Within SCAN+rVV10, a neutral O vacancy (site 5 of 5) in K2N2O5 (P1) (54-atom cell) is found to have a net spin moment of the cell of 2.002 μB and a largest spin moment on one atom of 0.915 μB. The (10-10) surface of NiAs-type NbS (P63/mmc) (8.5 Å film) was studied in r²SCAN+D3(BJ)-ATM, where its surface energy equals 1.24 J/m2. the Co-Cu compound Co8Cu (I4/mmm) was studied in SevenNet-l3i5 (machine-learned potential) (remark: without LO-TO splitting), where its highest zone-center phonon frequency equals 256 cm-1. Within DFT (PBEsol), a Si atom occupying a Ga lattice site (Si_Ga) in Li-Ir-Ga compound LiIrGa2 (Fm-3m) (1 out of 16) is found to have a substitution energy of -0.12 eV. nickel gallium oxide (NiGaO3) (R-3) was studied in hybrid DFT (HSE06), where its net magnetic moment equals 0.20 μB/atom. A Ti atom occupying a Ca lattice site (Ti_Ca) (site 1 of 3) in Ca6Si2O (P2_1/c) (1 out of 24) was studied in hybrid DFT (HSE06), where its substitution energy equals 1.21 eV. The (110) surface of MgFeIr2 (Fm-3m) (8.5 Å film) was studied in DFT (PBEsol), where its net magnetic moment equals 0.82 μB/atom. Within hybrid DFT (HSE06), a slab model of the (110) surface of HfZrCSi (roughly 12 angstroms thick, using the ordered phase's crystallographic axes, outermost silicon atoms replaced by titanium) is found to have a density of states within about 0.2 eV of the Fermi level of 0.296 states/eV per atom, a spin polarisation near the Fermi level of -33.69 % and a largest spin moment on one atom of 1.772 μB. Within r²SCAN+SOC, a neutral Ru-on-Mo antisite defect (Ru_Mo) in Nb-Mo-Ru compound Nb2MoRu (P4/mmm) (calculated in a cell of 32 atoms) is found to have a density of states within about 0.4 eV of the Fermi level of 0.565 states/eV per atom. Neutral interstitial H (H_i) in titanium indium nitride (Ti2InN) (R3m) (28-atom host supercell, chemical potentials taken from the elemental phases) was studied in SOGGA (remark: doubtful: it includes the strain energy of another functional's geometry), where its formation energy equals -0.29 eV. The (11-20) surface of Ta2NbWC2 (P3m1) (7.7 Å film) was studied in DFT (r2SCAN), where its density of states within about 0.2 eV of the Fermi level equals 0.631 states/eV per atom. the Sc-Cd-Ag compound Sc8CdAg3 (C2/m) was studied in MACE-MPA-0 (machine-learned potential), where its formation energy equals -0.16 eV/atom.